First-principles data

Q: What does HSE06 on r2SCAN geometries give for an O atom (bonded to 2 Ga and 2 Zn; 2.20 Å from the defect) at an O vacancy with one H 3.4 Å away (charge +1; as H on metal; the missing O was bonded to 2 Ga and 1 Zn; the metals nearest to the vacant site are Ga at 1.7 Å, Ga at 2.0 Å, Zn at 2.1 Å, Ga at 3.3 Å and Zn at 3.4 Å) in amorphous Ga-Zn-O with Ga:Zn = 2:1 (remark: such values missed their lab check; a learned potential made the glass)?
A: The C_Q(¹⁷O) is 2.67 MHz.

Q: What does HSE06 on r2SCAN geometries give for an O atom (bonded to 3 Ga; 3.04 Å from the defect) at an O vacancy (charge 0; the missing O was bonded to 1 In and 3 Ga; nearest metals Ga at 1.6 Å, Ga at 1.7 Å, Ga at 2.3 Å, In at 2.7 Å and Ga at 3.2 Å) in amorphous In-Ga oxide (In:Ga = 1:2) (remark: such values missed their lab check; a learned potential made the glass)?
A: The C_Q(¹⁷O) is 5.80 MHz.

Task: estimate the LAK on r2SCAN geometries result for an O atom (bonded to 1 In, 1 Ga and 2 Zn at 1.97 to 2.16 Å) in non-crystalline In–Ga–Zn oxide with [In]:[Ga]:[Zn] = 2:1:2 (undefected host, quenched structure no. 6) (remark: such values missed their lab check; a learned potential made the glass).
Answer: C_Q(¹⁷O) 2.72 MHz

Q: What does r2SCAN with semicore states give for an O atom (bonded to 1 In and 2 Ga at 1.88 to 2.12 Å) in amorphous In-Ga-O with In:Ga = 2:1 (undefected host, quenched structure no. 7) (remark: such values missed their lab check; a learned potential made the glass)?
A: The C_Q(¹⁷O) is 3.80 MHz.

Task: estimate the LAK on r2SCAN geometries result for an O atom (bonded to 1 Ga and 3 Zn; 3.41 Å from the defect) at an O vacancy (charge +2; the missing O was bonded to 3 Zn; nearest metals Zn at 2.1 Å, Zn at 2.7 Å, Zn at 2.7 Å, Ga at 3.2 Å and Zn at 3.3 Å) in amorphous Ga-Zn-O with Ga:Zn = 1:2 (remark: such values missed their lab check; a learned potential made the glass; includes a lasting rearrangement of the glass; the sign means little, as η is near 1).
Answer: C_Q(¹⁷O) 1.37 MHz

Q: What does r2SCAN with semicore states give for an O atom (bonded to 2 Ga and 1 Zn at 1.85 to 2.13 Å) in amorphous In-Ga-Zn oxide (In:Ga:Zn = 1:3:6) (defect-free, quenched sample 5) (remark: such values missed their lab check; a learned potential made the glass)?
A: The C_Q(¹⁷O) is 4.73 MHz.

Q: What does r2SCAN give for an O atom (bonded to 3 In and 1 Ga; 3.37 Å from the defect) at an O vacancy holding one H (charge +1; as H on metal; the missing O was bonded to 4 In; nearest metals In at 2.1 Å, In at 2.3 Å, In at 2.5 Å, In at 2.6 Å and Ga at 3.3 Å) in non-crystalline In–Ga–Zn oxide with [In]:[Ga]:[Zn] = 4:1:1 (remark: such values missed their lab check; a learned potential made the glass)?
A: The C_Q(¹⁷O) is -2.56 MHz and the electric field gradient asymmetry parameter is 0.70.

Q: What does LAK on r2SCAN geometries give for an O atom (bonded to 1 In and 3 Zn at 1.93 to 2.08 Å) in non-crystalline In–Ga–Zn oxide with [In]:[Ga]:[Zn] = 3:2:1 (undefected host, quenched structure no. 3) (remark: such values missed their lab check; a learned potential made the glass; the sign means little, as η is near 1)?
A: The C_Q(¹⁷O) is -2.43 MHz.

Q: What does LAK on r2SCAN geometries give for an O atom (bonded to 4 Zn at 1.94 to 1.97 Å) in amorphous Ga-Zn oxide (Ga:Zn = 1:5) (defect-free, quenched sample 3) (remark: such values missed their lab check; a learned potential made the glass)?
A: The C_Q(¹⁷O) is 1.67 MHz.

Q: What does HSE06 on r2SCAN geometries give for an O atom (bonded to 3 In; 3.54 Å from the defect) at interstitial H (charge -1; as a hydroxyl; nearest metals Ga at 2.5 Å, Zn at 2.7 Å, In at 2.7 Å, Ga at 3.0 Å and In at 3.0 Å) in non-crystalline In–Ga–Zn oxide with [In]:[Ga]:[Zn] = 1:4:1 (remark: such values missed their lab check; a learned potential made the glass; it may ionize in a larger cell; metals trap two of the electrons, and in HSE06 such forms are almost never as stable as charge +1; includes a lasting rearrangement of the glass; the sign means little, as η is near 1)?
A: The C_Q(¹⁷O) is 3.51 MHz.

Q: What does r2SCAN give for an O atom (bonded to 2 In and 2 Zn; 2.53 Å from the defect) at interstitial H (charge -1; as H on metal; nearest metals Zn at 1.7 Å, In at 1.9 Å, Zn at 2.5 Å, Ga at 2.9 Å and In at 3.2 Å) in amorphous In-Ga-Zn oxide (In:Ga:Zn = 5:1:3) (remark: such values missed their lab check; a learned potential made the glass; usually not the lowest form at this charge)?
A: The C_Q(¹⁷O) is 3.88 MHz and the electric field gradient asymmetry parameter is 0.55.

Q: What does r2SCAN give for an O atom (bonded to 2 Ga; to 3 Ga without the defect; 2.43 Å from the defect) at an O vacancy (charge 0; the missing O was bonded to 3 Ga; nearest metals Ga at 1.5 Å, Ga at 1.5 Å, Ga at 2.4 Å, Ga at 2.9 Å and Ga at 3.3 Å) in amorphous Ga-Zn-O with Ga:Zn = 5:1 (remark: such values missed their lab check; a learned potential made the glass; the sign means little, as η is near 1)?
A: The C_Q(¹⁷O) is -4.94 MHz and the electric field gradient asymmetry parameter is 1.

Q: What does r2SCAN with semicore states give for an O atom (bonded to 2 Ga and 1 Zn at 1.85 to 1.92 Å) in amorphous Ga-Zn-O with Ga:Zn = 1:1 (undefected host, quenched structure no. 4) (remark: such values missed their lab check; a learned potential made the glass)?
A: The C_Q(¹⁷O) is 5.94 MHz.

Task: estimate the HSE06 on r2SCAN geometries result for an O atom (bonded to 2 In and 2 Zn; 2.75 Å from the defect) at an O vacancy holding one H (charge -1; as H on metal; the missing O was bonded to 3 In and 1 Zn; nearest metals In at 1.6 Å, In at 2.0 Å, Zn at 2.3 Å, In at 2.7 Å and In at 3.6 Å) in amorphous In-Zn oxide (In:Zn = 1:3) (remark: such values missed their lab check; a learned potential made the glass; it may ionize in a larger cell; metals trap two of the electrons, and in HSE06 such forms are almost never as stable as charge +1).
Answer: C_Q(¹⁷O) -2.22 MHz

Task: estimate the r2SCAN result for an O atom (bonded to 1 In and 2 Ga; 3.31 Å from the defect) at interstitial H (charge -1; as a hydroxyl; nearest metals Ga at 2.5 Å, Ga at 2.5 Å, Ga at 2.6 Å, Ga at 2.6 Å and Ga at 2.9 Å) in amorphous In-Ga-O with In:Ga = 1:5 (remark: such values missed their lab check; a learned potential made the glass; metals trap two of the electrons, and in HSE06 such forms are almost never as stable as charge +1; includes a lasting rearrangement of the glass).
Answer: C_Q(¹⁷O) 5.15 MHz and electric field gradient asymmetry parameter 0.80

Q: What does HSE06 on r2SCAN geometries give for an O atom (bonded to 4 In; 3.15 Å from the defect) at interstitial H (charge +1; as a hydroxyl; nearest metals In at 2.6 Å, In at 2.8 Å, In at 2.9 Å, In at 2.9 Å and In at 3.1 Å) in amorphous In-Zn-O with In:Zn = 5:1 (remark: such values missed their lab check; a learned potential made the glass)?
A: The C_Q(¹⁷O) is 2.57 MHz.